Calculated properties

tau-boride Ti3Ni20B6 by DFT-r2SCAN → T_c (μ* = 0.10) 0.16 K, T_c (μ* = 0.16) 0.00 K
A15 V3Ir by DFT-r2SCAN → T_c (μ* = 0.10) 0.00 K, T_c (μ* = 0.16) 0.00 K
Sc5Si3 in P6_3/mcm by DFT-r2SCAN → T_c (μ* = 0.10) 0.00 K, T_c (μ* = 0.16) 0.00 K
YNiAl4 in Cmcm by DFT-r2SCAN → T_c (μ* = 0.10) 0.25 K, T_c (μ* = 0.16) 0.00 K
ullmannite-type PdSbS in P2_13 by DFT-r2SCAN → T_c (μ* = 0.10) 0.00 K, T_c (μ* = 0.16) 0.00 K
YAuSn in P63mc by PBEsol with spin–orbit coupling → T_c (μ* = 0.10) 0.00 K, T_c (μ* = 0.16) 0.00 K
ScZrN in P-6m2 by DFT-r2SCAN → T_c (μ* = 0.10) 0.10 K, T_c (μ* = 0.16) 0.00 K
ZrCu2P2 in P-3m1 by DFT-r2SCAN → T_c (μ* = 0.10) 0.00 K, T_c (μ* = 0.16) 0.00 K
La3Al in Pm-3m by DFT-r2SCAN → T_c (μ* = 0.10) 17 K, T_c (μ* = 0.16) 14 K
ScRuSi in P-62m by DFT-r2SCAN → T_c (μ* = 0.10) 0.46 K, T_c (μ* = 0.16) 0.00 K
Cu3Sn in P6_3/mmc by DFT-r2SCAN → T_c (μ* = 0.10) 0.00 K, T_c (μ* = 0.16) 0.00 K
HfAu in P4/nmm by DFT-r2SCAN → T_c (μ* = 0.10) 0.00 K, T_c (μ* = 0.16) 0.00 K
La3In4Ge in I4/mcm by DFT-r2SCAN → T_c (μ* = 0.10) 3.6 K, T_c (μ* = 0.16) 1.9 K
YPdZn in P-62m by DFT-r2SCAN → T_c (μ* = 0.10) 3.6 K, T_c (μ* = 0.16) 1.8 K
δ-AuSn by DFT-r2SCAN → T_c (μ* = 0.10) 1.2 K, T_c (μ* = 0.16) 0.42 K
platinum silicide (PtSi) in I4/mcm by PBEsol with spin–orbit coupling → T_c (μ* = 0.10) 0.00 K, T_c (μ* = 0.16) 0.00 K
Nb3Si2 in P4/mbm by DFT-r2SCAN → T_c (μ* = 0.10) 7.0 K, T_c (μ* = 0.16) 3.5 K
ruthenium (Ru) in P6_3/mmc by DFT-r2SCAN → T_c (μ* = 0.10) 12 K, T_c (μ* = 0.16) 7.9 K
NiCuSb2 in P-3m1 by PBEsol with spin–orbit coupling → T_c (μ* = 0.10) 0.00 K, T_c (μ* = 0.16) 0.00 K
BaZnIn2Sn in I4mm by PBEsol with spin–orbit coupling → T_c (μ* = 0.10) 0.00 K, T_c (μ* = 0.16) 0.00 K
PtIn2 in Fm-3m by DFT-r2SCAN → T_c (μ* = 0.10) 0.14 K, T_c (μ* = 0.16) 0.00 K
Ti3Mn2Ag in P4/mmm by DFT-r2SCAN → T_c (μ* = 0.10) 0.15 K, T_c (μ* = 0.16) 0.00 K
NiAsSe in P2_13 by DFT-r2SCAN → T_c (μ* = 0.10) 0.00 K, T_c (μ* = 0.16) 0.00 K
Nb3Bi in Pm-3n by PBEsol with spin–orbit coupling → T_c (μ* = 0.10) 0.82 K, T_c (μ* = 0.16) 0.11 K